{"compound": "Ru2Pt3", "space_group": "R-3m", "system": "+2.4% biaxial strain in the (0001) plane, other dimensions held", "method": "DFT-HSE06", "electronic density of states near the Fermi level (within about 0.2 eV) [states/eV per atom]": 0.867, "strain energy per atom [meV/atom]": 35.93, "mean in-plane stress (negative in compression) [GPa]": 15.55}
{"compound": "V8Pd", "space_group": "I4/mmm", "method": "DFT (LDA)", "electronic density of states near the Fermi level (within about 0.2 eV) [states/eV per atom]": 1.047}
{"compound": "SrBi2S6", "space_group": "P-31m", "method": "DFT-PBEsol", "electronic density of states near the Fermi level (within about 0.2 eV) [states/eV per atom]": 0.470}
{"compound": "HfWZn4", "space_group": "F-43m", "method": "DFT-HSE06", "electronic density of states near the Fermi level (within about 0.2 eV) [states/eV per atom]": 0.347}
{"compound": "Sr2PtPd", "space_group": "Fm-3m", "method": "DFT-PBEsol", "electronic density of states near the Fermi level (within about 0.2 eV) [states/eV per atom]": 0.150, "Hill shear modulus [GPa]": 24.73, "E_Hill [GPa]": 64.99, "elastic stiffness c11 [GPa]": 87.00, "elastic stiffness c12 [GPa]": 43.75, "elastic stiffness c44 [GPa]": 27.05}
{"compound": "Ti3S3Se2Te", "space_group": "R3", "system": "at 2 GPa", "method": "DFT-PBEsol", "electronic density of states near the Fermi level (within about 0.2 eV) [states/eV per atom]": 0.333}
{"compound": "V6CO2", "space_group": "P-31m", "system": "on the lattice of Ti6CO2", "method": "DFT-HSE06", "electronic density of states near the Fermi level (within about 0.2 eV) [states/eV per atom]": 0.623}
{"compound": "Ga3AlN3As", "space_group": "Pm", "system": "-1.2% biaxial strain in the (001) plane", "method": "LAK", "electronic density of states near the Fermi level (within about 0.2 eV) [states/eV per atom]": 0.035}
{"compound": "ZrIrAgAl", "space_group": "F-43m", "method": "DFT (LDA)", "electronic density of states near the Fermi level (within about 0.2 eV) [states/eV per atom]": 0.697, "average Fermi velocity [10⁵ m/s]": 3.568}
{"compound": "Ti", "space_group": "Fddd", "method": "DFT (LDA)", "electronic density of states near the Fermi level (within about 0.2 eV) [states/eV per atom]": 2.121, "average Fermi velocity [10⁵ m/s]": 2.328}
{"compound": "Pd3Cu", "space_group": "Pm-3m", "method": "vdW-DF2", "electronic density of states near the Fermi level (within about 0.2 eV) [states/eV per atom]": 1.158, "Hill shear modulus [GPa]": 31.31, "E_Hill [GPa]": 86.26, "elastic stiffness c11 [GPa]": 140.9, "elastic stiffness c12 [GPa]": 105.7, "elastic stiffness c44 [GPa]": 46.04}
{"compound": "YScTa", "space_group": "I4mm", "method": "rVV10", "electronic density of states near the Fermi level (within about 0.2 eV) [states/eV per atom]": 1.183, "average Fermi velocity [10⁵ m/s]": 2.709}
{"compound": "Al4AsO3", "space_group": "I4/mmm", "method": "HISS", "electronic density of states near the Fermi level (within about 0.2 eV) [states/eV per atom]": 0.227}
{"compound": "AlB3P2Sb2", "space_group": "Cmm2", "system": "at 6 GPa", "method": "DFT-r2SCAN", "electronic density of states near the Fermi level (within about 0.2 eV) [states/eV per atom]": 0.023}
{"compound": "YLuAgO2", "space_group": "I4mm", "method": "optPBE-vdW", "electronic density of states near the Fermi level (within about 0.2 eV) [states/eV per atom]": 0.208}
{"compound": "LuTiAl6", "space_group": "P4/mmm", "method": "PBEsol+SOC", "electronic density of states near the Fermi level (within about 0.2 eV) [states/eV per atom]": 0.359}
{"compound": "ZrSi", "space_group": "Fm-3m", "method": "DFT (LDA)", "electronic density of states near the Fermi level (within about 0.2 eV) [states/eV per atom]": 0.256, "average Fermi velocity [10⁵ m/s]": 4.392, "unscreened plasma energy averaged over polarisation directions [eV]": 2.568, "⟨ρλ⟩ (orientational average) [10⁻¹⁶ Ω m²]": 36.74}
{"compound": "GaAl5", "space_group": "P-6m2", "method": "DFT-HSE06", "electronic density of states near the Fermi level (within about 0.2 eV) [states/eV per atom]": 0.360}
{"compound": "MoMn2O6", "space_group": "P-31m", "method": "DFT-PBEsol", "electronic density of states near the Fermi level (within about 0.2 eV) [states/eV per atom]": 0.451, "near-EF spin polarization [%]": -59.75, "maximum atom-resolved spin moment [μ_B]": 2.041}
{"compound": "ZrWMoN2", "space_group": "Cc", "method": "vdW-DF-cx", "electronic density of states near the Fermi level (within about 0.2 eV) [states/eV per atom]": 0.435}
{"compound": "CoNiGe2", "space_group": "Pmc21", "method": "r2SCAN+rVV10", "electronic density of states near the Fermi level (within about 0.2 eV) [states/eV per atom]": 0.287}
{"compound": "Mg2HfZn3", "space_group": "P4/mmm", "method": "optB86b-vdW", "electronic density of states near the Fermi level (within about 0.2 eV) [states/eV per atom]": 0.375}
{"compound": "MgScRu", "space_group": "P-62m", "method": "r2SCAN+rVV10", "remark": "doubtful", "electronic density of states near the Fermi level (within about 0.2 eV) [states/eV per atom]": 0.487}
{"compound": "B3N2As", "space_group": "P3m1", "method": "DFT-r2SCAN", "electronic density of states near the Fermi level (within about 0.2 eV) [states/eV per atom]": 0.072}
{"compound": "SrCd2Sn2", "space_group": "I4/mmm", "system": "on the lattice of SrCd2Ge2", "method": "DFT (LDA)", "electronic density of states near the Fermi level (within about 0.2 eV) [states/eV per atom]": 0.379}
{"compound": "TiPtPd2", "space_group": "P4/mmm", "method": "DFT-r2SCAN", "electronic density of states near the Fermi level (within about 0.2 eV) [states/eV per atom]": 0.357, "average Fermi velocity [10⁵ m/s]": 2.650, "unscreened plasma energy averaged over polarisation directions [eV]": 2.678, "ħω_p,ab [eV]": 2.741, "free-carrier plasma energy in the c direction [eV]": 2.546, "⟨ρλ⟩ (orientational average) [10⁻¹⁶ Ω m²]": 36.11}
{"compound": "Ta2Al", "space_group": "P63/mmc", "method": "rev-vdW-DF2", "electronic density of states near the Fermi level (within about 0.2 eV) [states/eV per atom]": 0.654}
{"compound": "Ti2Ni3Al", "space_group": "P4/mmm", "method": "DFT-r2SCAN", "electronic density of states near the Fermi level (within about 0.2 eV) [states/eV per atom]": 0.959, "Hill shear modulus [GPa]": 39.64, "E_Hill [GPa]": 110.4, "elastic stiffness c11 [GPa]": 180.6, "elastic stiffness c12 [GPa]": 165.1, "elastic stiffness c13 [GPa]": 155.4}
{"compound": "HfMo2N", "space_group": "Cmmm", "system": "on the lattice of HfTi2N", "method": "DFT-PBEsol", "electronic density of states near the Fermi level (within about 0.2 eV) [states/eV per atom]": 0.801, "average Fermi velocity [10⁵ m/s]": 3.412, "unscreened plasma energy averaged over polarisation directions [eV]": 5.037, "⟨ρλ⟩ (orientational average) [10⁻¹⁶ Ω m²]": 8.854}
{"compound": "NbS", "space_group": "P-6m2", "system": "+1% biaxial strain in the (10-10) plane", "method": "rev-vdW-DF2", "electronic density of states near the Fermi level (within about 0.2 eV) [states/eV per atom]": 0.647, "average Fermi velocity [10⁵ m/s]": 5.543, "strain energy per atom [meV/atom]": 3.416, "mean in-plane stress (negative in compression) [GPa]": 3.395}
{"compound": "Sc3Pt2Mg", "space_group": "P4/mmm", "method": "DFT-r2SCAN", "electronic density of states near the Fermi level (within about 0.2 eV) [states/eV per atom]": 0.590, "unscreened plasma energy averaged over polarisation directions [eV]": 4.798, "ħω_p,ab [eV]": 5.439, "free-carrier plasma energy in the c direction [eV]": 3.149, "⟨ρλ⟩ (orientational average) [10⁻¹⁶ Ω m²]": 12.35, "(ρλ)_ab [10⁻¹⁶ Ω m²]": 9.941}
{"compound": "VCo3", "space_group": "Pm-3m", "method": "EV93", "electronic density of states near the Fermi level (within about 0.2 eV) [states/eV per atom]": 0.810, "average Fermi velocity [10⁵ m/s]": 2.781}